Simulation summary

compound; system; method; remark; ΔBE(Cu 2p3/2) vs. the substrate peak [eV]
clean Cu2O(111) surface; "surface Cu atom (bonded to H and 2 O; 0.6 Å below the adsorbate-free surface's top heavy atom) beside reacted SiH4 (split into SiH3 (on Cu and O) and H (on Cu)), coverage 0.81 per nm²"; PBEsol ΔSCF on r²SCAN+rVV10 geometries; "its lab check passed, but had no case like this; another termination may be more stable; the surface is metastable, as it has a lower form; includes a rearrangement of the slab; other products may be lower; less sure for a transition metal in a compound"; 0.20